Simulation summary

1. hexagonal AlWN2 in P-6m2: r²SCAN volume per atom 9.6 Å^3/atom
2. hexagonal NbGa2 in P6/mmm: PBEsol density ρ 8.151 g/cm3, average distance from each atom to its closest neighbor 2.633 Å, a 4.444 Å, cell parameter along the c axis 2.767 Å, average Ga-site bond length (3 nearest neighbors) 2.566 Å
3. Sc4In3YN8 in Pm, +0.8% biaxial strain in the (001) plane: PET-MAD-S 1.6 (machine-learned potential) volume per atom 12.3 Å^3/atom
4. trigonal RuNiCuAl3 in P3m1: MACE-MPA-0 (machine-learned potential) lowest Γ-point phonon frequency excluding acoustic modes (imaginary reported as negative) 115.2 1/cm
5. orthorhombic Pd2InSb in Pmma, -1% biaxial strain parallel to (010): CHGNet 0.3.0 (machine-learned potential) volume per atom 20.6 Å^3/atom
6. trigonal AsAlN2 in P3m1: PET-OMat-S (machine-learned potential) ΔE_f -0.29 eV per atom
7. monoclinic Ba2BiTaO6 in C2/m, (100)-plane biaxial strain: -1.5%, cell clamped out of plane: PBEsol strain energy 8.331 meV atom⁻¹, mean in-plane normal stress in the tension-positive convention -5.559 GPa
8. cubic tin ditelluride in Fd-3m: PET-MAD-S 1.6 (machine-learned potential) volume per atom 33.7 Å^3/atom